r2SCAN+rVV10 predicts that β-tin(II) selenide (-3% biaxial strain in the (001) plane) has a longest distance from Se to its first shell of neighbours of 2.991 Å and a strain normal to the (001) plane of 2.071 %.

r2SCAN+rVV10 predicts that Sn2MoS4Se2 (space group C2/m) (-1% biaxial strain in the (001) plane) has a longest distance from Se to its first shell of neighbours of 2.671 Å and a strain normal to the (001) plane of 0.954 %.

r2SCAN+D3(BJ) predicts that C14H8Se2 (space group P21/c) (+1% biaxial strain in the (100) plane) has a longest distance from Se to its first shell of neighbours of 1.886 Å.

DFT-HSE06 gives Al2Ga2S5Se (space group C2) (-1.5% biaxial strain in the (001) plane) a longest distance from Se to its first shell of neighbours of 2.552 Å and a strain normal to the (001) plane of 0.935 %.

DFT-r2SCAN gives BiCaSe2Br (space group C2/m) (-1.5% biaxial strain in the (001) plane) a longest distance from Se to its first shell of neighbours of 3.142 Å and a strain normal to the (001) plane of 0.902 %.

DFT-HSE06 gives ordered Hg0.5Zn0.5Se (space group Cm) (-0.75% uniaxial strain along [11-20]) a longest distance from Se to its first shell of neighbours of 2.646 Å and a mean transverse strain of 0.242 %.

DFT-HSE06 predicts that GaSe2 (space group P1) (+2.4% uniaxial strain along [100]) has a longest distance from Se to its first shell of neighbours of 2.518 Å.

DFT-HSE06 gives Cd2K2STeSe (space group Cm) (-1.5% biaxial strain in the (001) plane) a longest distance from Se to its first shell of neighbours of 2.758 Å and a strain normal to the (001) plane of 1.336 %.

DFT-PBEsol gives BiSbTe2Se2 (space group Cm) (at 1.5 GPa) (remark: doubtful: the cells may differ in a second way, such as a distortion that only some of them made, so their differences needn't come from the stated change) a longest distance from Se to its first shell of neighbours of 2.899 Å and a change in volume of -13.29 %.

DFT-PBEsol gives TeSe3O (space group P1) (+3% biaxial strain in the (001) plane) a longest distance from Se to its first shell of neighbours of 2.826 Å and a strain normal to the (001) plane of -1.252 %.

HSE06+D3 predicts that H3Se2 (space group P1) (at 2 GPa) has a longest distance from Se to its first shell of neighbours of 1.489 Å and a change in volume of -19.68 %.

DFT-r2SCAN predicts that ZnV2Se4 (space group C2/m) (+1% biaxial strain in the (001) plane) has a longest distance from Se to its first shell of neighbours of 2.781 Å and a strain normal to the (001) plane of -0.674 %.